Calculated properties

Q: What does HSE12 give for Cl6PdS2 in P-1, #2 (pressure: 1 GPa)?
A: The calculated band-gap energy is 3.46 eV.

Task: estimate the HSE12 result for Mg2SeTe in R3m, #160 (under biaxial strain of -1.2% in the (0001) plane).
Answer: calculated band-gap energy 2.84 eV